DFT results

formula  space group  system  functional  result
InSe  -  ultrathin sheet, bilayer, one layer rotated by 180°, Se directly above Se  HSEsol  theoretical electronic band gap 1.9 eV
BiSbSTe₂  -  ultrathin sheet, bilayer, parallel stacking, Te over Sb  r²SCAN+D3(BJ)  a-axis length 4.192 Å; mean NN distance 2.924 Å; thickness excluding van der Waals radii 17.46 Å; spacing d between monolayer centers in the bilayer 10.26 Å
VGeO₄  No. 65  periodic 1/1 multilayer  r²SCAN  largest local spin magnetic moment μ_spin 1.027 Bohr magnetons
GeSe  -  sheet  HSE06@PBE  theoretical electronic band gap 3.0 eV